Calculated properties

Within HSE06, γ-Y$_{2}$Si$_{2}$O$_{7}$ is found to have a theoretical band gap of 6.73 eV.
Within HSE06, SrW2O6 [C2/m] is found to have a theoretical band gap of 2.57 eV.